First-principles data

crystal & symmetry & method & result \\
\hline
lutetium tantalum oxide LuTa$_3$O$_9$ & #11 & r²SCAN+rVV10 & density 9.13 g/cm³; energy above competing phases 5 meV/atom; cohesive energy 7.54 eV/atom \\
AsTeS$_2$ & #1 & vdW-DF-cx & density 4.09 g/cm³; energy above competing phases 87 meV/atom \\
cerium(III) telluride & #62 & r²SCAN & density 6.50 g/cm³; energy above competing phases -68 meV/atom; cohesive energy 4.72 eV/atom \\
niobium vanadium oxide NbVO$_5$ & #62 & r²SCAN & density 3.22 g/cm³; energy above competing phases -35 meV/atom; cohesive energy 6.33 eV/atom \\